La2Ni3Pd3Au (space group Cm) by PBEsol → volume 16.8 Å³/atom
Sc8AlInBi2N4 (space group Imm2) by r²SCAN → volume 17.2 Å³/atom
RhSrO6I (space group P312, #149) by HSE06 → volume 13.9 Å³/atom
Cd3Zn3Hg6Se4Te8 (space group C2, #5) by r²SCAN → volume 31.4 Å³/atom